First-principles data

When the reaction Si-F + HBr → Si-Br + HF of one molecule with one Si-F bond in fluorosilicate glass (SiOF) with 7 atomic percent fluorine (model composition Si₃₆F₈O₆₈) (at one 1.58 Å bond picked as typical, with the attacked Si bonded to F at 1.58, O at 1.60, O at 1.60 and O at 1.63 Å, and the leaving F to 1 Si, with the molecule beside it, before it reacts) is calculated with r²SCAN+rVV10 (remark: the glass is a bond-switching model), the distance from the attacked Si to the leaving F is 1.59 Å, the distance from the attacked Si to the molecule's Br is 4.12 Å, the distance from the molecule's Br to the transferred H is 1.43 Å and the distance from the leaving F to the transferred H is 1.97 Å.